First-principles data

crystal, space group, method, result
CuPt-ordered In0.5Ga0.5As, "R3m, rhombohedral", r2SCAN+rVV10, elastic constant (C11) 117 GPa; elastic constant (C12) 40.2 GPa; elastic constant (C13) 35.5 GPa; elastic constant (C33) 133 GPa; elastic constant (C44) 31.6 GPa; elastic constant (C14) -10.5 GPa
Y2MnZnC, "P4/mmm, tetragonal", DFT (r2SCAN), elastic constant (C11) 205 GPa; elastic constant (C12) 23.6 GPa; elastic constant (C13) 34.9 GPa; elastic constant (C33) 193 GPa; elastic constant (C44) 58.3 GPa; elastic constant (C66) 40.9 GPa